Zr2Ga6H in Fm-3m, no spin | DFT (r2SCAN) | density 7.10 g/cm³ | cohesive energy 3.73 eV/atom | states at Fermi level 0.258 per eV per atom